formula	symmetry	case	theory	remark	result	measured
hexagonal MnAu5	P-62m	pressurized to 9 GPa	PBEsol	-	electronic density of states near the Fermi level (within about 0.2 eV) 0.429 states/eV per atom; spin polarisation near the Fermi level -30.56 %; largest single-site spin moment (m_max) 3.973 Bohr magnetons	-
orthorhombic ordered Hf0.5Zr0.5Ni	Amm2	-	WC	-	electronic density of states near the Fermi level (within about 0.2 eV) 0.639 states/eV per atom; mean carrier speed at the Fermi energy 3.237 10⁵ m/s	-
paramontroseite VO2	-	biaxially strained by -2% in the (001) plane	PBEsol	without LO-TO splitting	ω_max(Γ) 658 cm^-1	unstrained VO2 (low-temperature phase, P21/c): highest zone-centre phonon 710 cm⁻¹ (infrared-active, E perpendicular to a_m, infrared spectroscopy)
La2TaNbO8	Cm	-	HSE06	doubtful: it includes the strain energy of another functional's geometry	ΔH_mix relative to LaTaO4 (Cmc21) and LaNbO4 (Cmc21) 0.520 meV/atom	-
tetragonal Ca2LaNi	P4mm	-	vdW-DF-cx	-	calculated electronic band gap 0.0 eV	-
Cs2Cd2SnTe4	C2/m	-	PBEsol	-	lowest q = 0 optical phonon frequency ν_opt (minus sign if imaginary) 35.33 cm^-1; average high-frequency dielectric constant 8.287; directionally averaged long-wavelength refractive index 2.879	-
orthorhombic Zn3SSeTe	Imm2	-	r2SCAN	without LO-TO splitting	ω_max(Γ) 280 cm^-1	-
monoclinic BaAg2SiS2Te2	C2	(001) biaxial strain, ε∥ = +2.4%, ε⊥ = 0	HSE06	-	calculated minimum direct band gap 1.874 eV; energy difference ΔE with respect to the unstrained lattice 6.094 meV/atom; ⟨σ∥⟩ (tension positive) 1.395 GPa	-
trigonal ScPd2ZnGa2	P-3m1	-	r2SCAN	-	volumetric mass density 7.992 g/cm3; avg. NN distance rNN 2.624 Å; lattice parameter a 4.329 Å; lattice constant c 5.922 Å; average nearest-neighbor distance at the 14-coordinate Zn site 2.857 Å	-
Hf2ZrAgN	P4/mmm	-	HISS	-	calculated electronic band gap 0.0 eV	-
Ba3Sr3AsP2Br3	Cm	-	PBEsol	-	speed of sound (shear waves, polycrystal) 2.007 km s⁻¹; elastic-constant Debye temperature TD 205.7 K	-
orthorhombic ordered Ba0.5Sr0.5NiRuGe2	C222	-	HSE06	-	electronic density of states near the Fermi level (within about 0.2 eV) 0.234 states/eV per atom	-
rhombohedral ordered InP0.6As0.4	R3m	-	r2SCAN	-	lattice parameter a 4.233 Å; lattice constant c 51.86 Å; volumetric mass density 5.057 g/cm3; avg. NN distance rNN 2.575 Å	-
Ga3AlN3Sb	Cm	-	PBEsol	-	incompressibility 125 GPa	-
monoclinic Na2LiFe3O6	C2/m	-	PBEsol	doubtful	E_f -1.5 eV atom⁻¹	-
MgIr2In	Fm-3m	-	r²SCAN+rVV10	-	E_f -0.3 eV atom⁻¹	-